Relaxed structures from a DFT study of the reaction AlH(CH3)2* → Al(CH3)2* + H* on Al-terminated RuAl(100) precovered with 11.2 CO per nm²

They can include metastable forms and reference structures, such as a clean host or a free molecule. Learned potentials proposed many of the starting structures, and made any amorphous part.

A slab (Al48C12O12Ru36), relaxed in rev-vdW-DF2 with the first 48 atoms held:
108
Lattice="10.7907 0 0 -4.1503 9.9606 0 0 0 27.5" pbc="T T F"
Al 0 0 6
Al 4.15 0.83 6
Al 8.3 1.66 6
Al 1.66 2.49 6
Al 5.81 3.32 6
Al -0.83 4.15 6
Al 3.32 4.98 6
Al 7.471 5.81 6
Al 0.83 6.64 6
Al 4.98 7.471 6
Al -1.66 8.3 6
Al 2.49 9.131 6
Ru 2.075 0.415 7.496
Ru 6.225 1.245 7.496
Ru -0.415 2.075 7.496
Ru 3.735 2.905 7.496
Ru 7.886 3.735 7.496
Ru 1.245 4.565 7.496
Ru 5.395 5.395 7.496
Ru -1.245 6.225 7.496
Ru 2.905 7.056 7.496
Ru 7.055 7.886 7.496
Ru 0.415 8.716 7.496
Ru 4.565 9.546 7.496
Al 0 0 8.993
Al 4.15 0.83 8.993
Al 8.3 1.66 8.993
Al 1.66 2.49 8.993
Al 5.81 3.32 8.993
Al -0.83 4.15 8.993
Al 3.32 4.98 8.993
Al 7.471 5.81 8.993
Al 0.83 6.64 8.993
Al 4.98 7.471 8.993
Al -1.66 8.3 8.993
Al 2.49 9.131 8.993
Ru 2.075 0.415 10.489
Ru 6.225 1.245 10.489
Ru -0.415 2.075 10.489
Ru 3.735 2.905 10.489
Ru 7.886 3.735 10.489
Ru 1.245 4.565 10.489
Ru 5.395 5.395 10.489
Ru -1.245 6.225 10.489
Ru 2.905 7.056 10.489
Ru 7.055 7.886 10.489
Ru 0.415 8.716 10.489
Ru 4.565 9.546 10.489
Al 4.141 0.872 11.929
Al 7.487 5.827 11.942
Al 4.987 7.499 11.945
Al -1.689 8.273 11.919
Al 10.756 0.031 11.972
Al 8.301 1.674 11.994
Al 1.634 2.515 11.993
Al 5.789 3.295 11.962
Al -0.831 4.126 11.985
Al 3.321 4.963 11.985
Al 0.867 6.596 11.956
Al 2.536 9.104 11.962
Ru 0.397 8.71 13.326
Ru 2.078 0.405 13.42
Ru 6.209 1.189 13.396
Ru 3.73 2.909 13.539
Ru 5.452 5.403 13.533
Ru -1.207 6.194 13.489
Ru 2.971 7.027 13.531
Ru 7.056 7.924 13.482
Ru -0.47 2.082 13.612
Ru 7.715 3.831 13.657
Ru 4.525 9.543 13.918
Ru 1.245 4.566 13.996
Al 4.104 0.707 14.831
Al -1.593 8.366 14.775
Al 0.172 0.006 14.894
Al 8.116 1.811 14.938
Al 1.73 2.293 14.906
Al -1.039 4.112 14.918
Al 0.725 6.873 14.852
Al 5.113 7.341 14.93
C 6.411 4.594 15.012
Al 7.722 6.155 14.974
Al 2.193 9.01 14.985
Al 3.574 4.867 15.074
Al 5.56 2.711 15.263
C 2.982 6.794 15.515
C 5.918 0.776 15.704
C 1.152 4.687 15.84
C 4.405 9.584 15.778
O 6.01 4.225 16.231
O 2.007 7.451 16.245
O 6.837 1.732 16.331
C -1.024 8.559 16.692
C 2.036 2.019 16.897
C -1.438 3.76 16.899
C 5.058 7.067 16.924
C -3.78 9.621 16.892
O 1.04 4.782 17.023
C 7.824 6.288 16.986
O 4.346 9.625 16.966
C 3.689 4.409 17.113
O -0.683 8.647 17.791
O 9.018 3.444 17.948
O 2.22 1.799 18.011
O -3.624 9.45 18.017
O 7.944 6.411 18.122
O 4.973 6.937 18.063
O 3.812 4.347 18.246
